DFT results

Compound & Symmetry & Case & Method & Electron work function [eV] \\
\hline
Ti4C2AsP & P-6m2 & (11-20) surface, 4.7 Å film & v2-sregTM & 4.1 \\
Ta4WSe10 & - & Sb substituting for Ta (site 4 of 4) in a sheet, 1 in 8 & hybrid DFT (HSE06) & 5.5 \\
Al2CrMn(110) surface & #99 & slab thickness = 10.2 Å & hybrid DFT (HSE06) & 4.7 \\
MoSi2-type AlAu2(100) surface & #139 & slab thickness = 11.7 Å & DFT (PBEsol) & 4.6 \\
Ag8Au2Zn & - & slab model of the (001) surface, film thickness ~12 Å, plane indexed on the ordered lattice, Cd replacing the outermost Ag atoms & rMS-RPBEl & 3.9 \\
CoNi(10-11) surface & #164 & slab thickness = 8.2 Å & DFT (PBEsol) & 4.7 \\
RhRu4Ti5(101) surface & #123 & slab thickness = 12.0 Å & DFT (r2SCAN) & 3.7 \\
Ti3Zn2N & P4132 & (001) surface, 6.8 Å film & DFT-LDA & 3.8 \\